First-principles data

With r2SCAN+rVV10, we obtain for the reaction O-H* + Si(nPr)(OMe)3 → O-Si(nPr)(OMe)2* + MeOH (Si(nPr)(OMe)3 = trimethoxy(propyl)silane) on methylated amorphous SiO₂ with 2.8 × 10¹⁴ Si-CH₃/cm² and 1.4 × 10¹⁴ OH/cm² (SiOCH model) (1.45 nm² cell) (remark: one patch of a glass that a learned potential made; the saddle covers only part of the step; the slab may have a lower form) a dTS(H–O) of the bond formed in the reaction of 1.04 Å, a dTS(Si–O) of the bond formed in the reaction of 2.11 Å, a dTS(O–H) of the bond cleaved in the reaction of 1.46 Å, a dTS(Si–O) of the bond cleaved in the reaction of 1.82 Å, a minimum possible magnitude of the transition state's imaginary frequency of 209 1/cm and a zero-point energy difference between the transition state and the separated reactants of 0.06 eV.
With r2SCAN+rVV10, we obtain for the reaction C4H9O2* + H2O → C4H10O2 + OH* at a full inhibitor layer of butanal (bound by butanal + H* → C4H9O*; 3.0 per nm²) on hydroxylated monoclinic ZrO2(-111), with 4.5 bridging OH per nm² (1.33 nm² cell) a dTS(H–O) of the bond formed in the reaction of 1.04 Å, a dTS(O–Zr) of the bond formed in the reaction of 2.32 Å, a dTS(O–H) of the bond cleaved in the reaction of 1.42 Å, an O-Zr interatomic distance at the TS geometry (shorter of two bonds broken in the reaction) of 2.43 Å, an oxygen–zirconium distance in the transition state for the longer of the two such bonds broken in the reaction of 2.77 Å and a minimum possible magnitude of the transition state's imaginary frequency of 50 1/cm.
With r2SCAN+rVV10, we obtain for the reaction C5HF6O2* + H2 → Hhfac + H* at a full inhibitor layer of hexafluoroacetylacetone (enol) (bound by Hhfac + NH2* → C5HO2F6* + NH3; 1.7 per nm²) on amorphous Si₃N₄ surface with 4.3 NH₂ nm⁻² and 4.3 NH nm⁻² (1.16 nm² cell) (remark: one patch of a glass that a learned potential made; the slab has a lower form) a dTS(H–O) of the bond formed in the reaction of 1.37 Å, a dTS(H–Si) of the bond formed in the reaction of 1.71 Å, a H-H separation in the transition state, bond broken in the reaction of 0.88 Å, a dTS(O–Si) of the bond cleaved in the reaction of 1.91 Å, a minimum possible magnitude of the transition state's imaginary frequency of 531 1/cm and a zero-point energy difference between the transition state and the separated reactants of 0.16 eV.
Calculations on the reaction OH* + phenol → OPh* + H2O on non-crystalline Al₂O₃ with 7.2 surface OH groups per square nanometer (1.11 nm² cell) with r2SCAN+rVV10 (remark: one patch of a glass that a learned potential made; the slab has a lower form) yield a dTS(H–O) of the bond formed in the reaction of 1.18 Å, a dTS(Al–O) of the bond formed in the reaction of 2.13 Å, a dTS(O–H) of the bond cleaved in the reaction of 1.24 Å, a dTS(Al–O) of the bond cleaved in the reaction of 1.85 Å, a minimum possible magnitude of the transition state's imaginary frequency of 712 1/cm and a zero-point energy difference between the transition state and the separated reactants of -0.05 eV.